Formula	Case	Method	Remark	Standard deviation over sites of the formation energy (charge 0) [eV]
substitutional N at the O site in amorphous InGaZnO4 quenched at 3 K/ps	EF − E_CBM = 0, vs. ½N2 and ½O2	r²SCAN	a learned potential made the glass; not checked against measurements, and a related check on crystals missed; a single hole may be bound too weakly	0.19